Calculated properties

Calculations on a neutral Sn-on-Sb antisite (SnSb) (site 2 of 2) in SnSc$_{8}$Sb$_{5}$ in #82 (relative to the pure elements, supercell of 28 atoms) with HSE06 (remark: doubtful: it includes the strain energy of another functional's geometry) yield an energy of formation of 0.63 eV.